formula  space group  system  functional  remark  result
Si–Ni pair (neutral atoms, isolated)  -  energies in the center-of-mass system, collision at zero impact parameter, lowest state found  scalar-relativistic Hartree-Fock  not checked against measurements  minimum approach distance at an energy of 3 eV 1.731 Å; minimum approach distance at an energy of 10 eV 1.416 Å; minimum approach distance at an energy of 30 eV 1.142 Å; minimum approach distance at an energy of 100 eV 0.882 Å; minimum approach distance at an energy of 300 eV 0.677 Å; minimum approach distance at an energy of 1000 eV 0.4579 Å
adsorbate-free Rh(111)  -  surface Rh atom (bonded to 9 Rh, and to C and Al of the adsorbate; 0.2 Å above the adsorbate-free surface's top heavy atom) beside reacted AlMe2Cl (split into CH3AlCl (on Rh) and CH3 (on Rh)), adsorbed at an areal density of 1.01/nm²  PBEsol ΔSCF on r2SCAN+rVV10 geometries  its lab check passed, but had no case like this; other products may be lower  binding energy E_b of the rhodium 3d5/2 level with respect to the Fermi energy after calibration to one experimental line 307.09 eV; Rh 3d5/2 core-level shift with respect to the substrate line -0.13 eV
ideal flat Al-terminated RuAl(100) surface in the CsCl-type phase, free of adsorbates  -  primitive surface unit cell  r2SCAN + Boltzmann transport  this method missed its lab check on pure metals  1 − p, with p the Fuchs specularity parameter (0 for specular reflection) 0.014; dρ/d(1/t) per surface in the thick-film limit 0.12 μΩ cm nm; unrelaxed 1 − p, with p the Fuchs specularity parameter (0 for specular reflection) 0.059; thickness-normalised excess resistivity Δρ·d for one surface of a thick film, 100% diffuse scattering 8.33 μΩ cm nm
reaction of adsorbed Si3H8 with adsorbed Cl to form adsorbed SiH3SiH2SiH2 and HCl on silicon-terminated RhSi(011) (MnP-type structure with b < a < c)  -  -  r2SCAN+rVV10//rev-vdW-DF2  not checked against measurements  Δ_rE for separately adsorbed species 0.22 eV
Si–Si scission by 2 HF(aq) in Si(SiH3)(OH)2-SiH3 (Si cluster model)  -  1 M pre-complexed etchant, +3 explicit H2O, associative route  PBE0-D3(BJ)/SMD//B3LYP-D4  this method missed its lab check; the change with temperature is unreliable  log10 k (Eyring, per bond, k in s⁻¹, 80 °C, 1 M preassociated etchant) -0.1
HfF4 adsorbed on the hydroxylated anatase TiO2 (001) surface (4.7 terminal OH nm⁻²)  -  associative (non-dissociative) adsorption at 0.78 nm⁻²  HSE06-D3//r2SCAN+rVV10  not checked against measurements; the real surface's reconstruction is left out  adsorption energy, negative when adsorption is favourable -2.06 eV
surface reaction CH2CH_ads → C2H2_ads + H_ads on NiSi(010) terminated by both Ni and Si atoms (axis convention b < a < c)  -  -  RPBE//rev-vdW-DF2  -  transition-state energy relative to the adsorbed reactant 0.79 eV
Gd/Nb co-doped tetragonal HfO2 (P42/nmc) with 3.12% Gd and 3.12% Nb on the cation sites  -  fully relaxed, single Hf30GdNbO64 SQS  r2SCAN+rVV10  -  effective number of nearest neighbors of Gd 7.7; average bond length of Gd 2.324 Å; effective number of nearest neighbors of Hf 6.6; average bond length of Hf 2.137 Å; effective number of nearest neighbors of Nb 4.2; average bond length of Nb 1.915 Å
bare Cu(111) against SiOCH (modelled by methylated amorphous SiO2 with 2.8 Si-CH3 and 1.4 OH per nm²)  -  initial uptake of bis(cyclopentadienyl)cobalt after the inhibitor butanethiol (100 Pa; a layer with a one-molecule gap in each cell wherever it stays), partial pressure of the precursor: 10 Pa  transition-state theory on r2SCAN+rVV10 (no better than guessing on published processes)  this method missed its lab check on sticking probabilities; first steps on ideal surfaces, not a film's selectivity; one patch of a glass that a learned potential made; the slab may have a lower form; this approach missed its lab check on selectivity; uptake on Cu(111) is rough  lg of the substrate-to-substrate uptake rate ratio, Cu(111) divided by SiOCH, T = 150 °C -12.5; lg of the substrate-to-substrate uptake rate ratio, Cu(111) divided by SiOCH, T = 250 °C -10.4
the Si vacancy on Lu/Si-terminated CrB-type LuSi(001)  -  ideal cut  r2SCAN + transition-state theory with r2SCAN vibrations  this method missed its lab check on pure metals' adatoms; may include the magnetism of the slab's underside; uses lower magnetic states in which it wasn't relaxed; this ideal face wouldn't be stable in equilibrium  log₁₀(D_∥ / cm² s⁻¹) of the defect at 300 °C, parallel to [100] -13.1; log10 [δ_sD_s (cm³/s)] along [100], 100 °C, stoichiometric compound -40.8; log10 [δ_sD_s (cm³/s)] along [100], 300 °C, stoichiometric compound -30.0; log10 [δ_sD_s (cm³/s)] along [100], 400 °C, stoichiometric compound -27.0
Al  Fm-3m  step running along the [010] direction on the (100) facet, vicinal model: unreconstructed (701), single-height steps, terrace width = 14.1 Å  RPBE on rescaled PBEsol geometries  such dipoles came out smaller than the few measured ones  step-edge dipole p_step per unit cell along the step (positive if the work function drops) 0.083 D
an interstitial O2 molecule in amorphous InGaZnO4  -  at a site beside a void where it rests at charge 0 as a triplet O2 molecule, with O bonded to In at 2.63 Å, and O bonded to no metal  HISS  a learned potential made the glass; not checked against measurements, and a related check on crystals missed; one site in one model  effective U parameter (correlation energy) -0.19 eV